We ran r²SCAN on ScNi2B2C (space group I4/mmm) and found that its magnetic moment is 0.00 μB/atom.
We ran HSE06 on Ag2MgSn2Cl8 (space group C2) and found that its computed min. direct gap is 4.26 eV.
We ran r²SCAN+rVV10 on Rb3BiSe3 (space group P2_13) and found that its G is 8 GPa and its E-modulus is 20 GPa.
When NbFeAl2 (space group Pbam) is calculated with r²SCAN (remark: the magnetic order is undecided), the maximum local magnetic moment is 2.20 μB, the μ_0M_s is 0.00 T, the magnitude of the spin polarization at the Fermi level is 0.00 % and the energy of the lowest non-ferromagnetic order relative to the ferromagnetic state is -2.2 meV per magnetic atom.
We ran HSE06 on Sr6Zn3In2Sn2Se16 (space group I2_13) and found that its computed min. direct gap is 2.59 eV.
We ran r²SCAN on the (211) ZnFeCr4O8 surface (space group F-43m) (remark: may be polar) and found that its surface energy σ is 1.78 J/m².
We ran r²SCAN on TiTa3Ni12 (space group Fmm2) and found that its mass per unit volume is 11.33 g cm⁻³, its E_compound − E_competing phases is 17 meV atom⁻¹, its cohesive energy per atom is 5.63 eV/atom and its N(EF) is 0.67 per eV per atom.
We ran py-sc-fermi, on r²SCAN+rVV10's energies with HSE06's band edges on AgCuSc2O4 (space group R-3m) (put: acceptor, on: anion, density: 19, kelvin: 700, level: hse06-edges) (remark: for the dopant alone) and found that its log10 of the free hole concentration in cm⁻³ at 700 K is 17.4 and its electron chemical potential at 700 K measured from the top of the valence band is 0.57 eV.
We ran r²SCAN+rVV10 on LiAl3P2Te2 (space group P-4m2) (face: (0 0 1)) (remark: with most of the surface rearranged) and found that its area fraction of {001} facets in the Wulff shape is 45 %.
We ran a fit to the RPA's screening (on r²SCAN's bands) on CuAl3PN5 (space group P-42_1m) and found that its screening wavenumber is 1.42 Å⁻¹.
When NiPt2Ag2 (space group R-3m) is calculated with r²SCAN+rVV10, the volume per atom is 15.0 Å^3/atom.
When Ni2CuSb2 (space group P-6m2) is calculated with r²SCAN, the magnetic moment is 0.00 μB/atom.
When ReBeCN (space group P6_3mc) is calculated with r²SCAN, the magnetic moment is 0.00 μB/atom.
We ran r²SCAN+U+rVV10 on Mn23V2O50 (space group R-3) (remark: the magnetic order is undecided) and found that its maximum local magnetic moment is 3.96 μB, its μ_0M_s is 0.90 T and its energy of the lowest non-ferromagnetic order relative to the ferromagnetic state is 0.0 meV per magnetic atom.
We ran HSE06 on AgMg2AlTe4 (space group I-42m) and found that its computed band gap is 2.68 eV.
We ran r²SCAN on CsRbBa3Mo3Re2O20 (space group C2) and found that its computed min. direct gap is 3.70 eV.